Q: What does DFT-r2SCAN give for KSc2TaO6 [P4mm] (remark: doubtful)?
A: The electron effective mass is 0.96 mₑ.

Q: What does MACE-MPA-0 (machine-learned potential) give for MnTe [No. 194] (+1.5% (11$\bar{2}$0) biaxial strain, out-of-plane dimension fixed)?
A: The ΔE vs. the undeformed cell is 2.549 meV/atom and the average of the two in-plane principal stresses (tension taken as positive) is 1.131 GPa.